A Ga atom (bonded to 4 O at 1.83 to 1.88 Å) in a-InGaZnO4 obtained at a quenching rate of 270 K ps⁻¹ (sample 2, generated by quenching, no defect introduced) was studied in DFT (r2SCAN) (remark: such values missed their lab check; a learned potential made the glass), where its C_Q(⁷¹Ga) equals -9.1 MHz and its quadrupolar asymmetry equals 0.70.